1. Ti2Rh3, (001) film, about 8 Å thick, with Ni for the outermost Rh: MS0 electronic density of states near the Fermi level (within about 0.2 eV) 1.116 states/eV per atom
2. Ti2Ru3Ga in P-3m1: MS-B86bl (remark: doubtful: it includes the strain energy of another functional's geometry) ΔE_f -0.74 eV/atom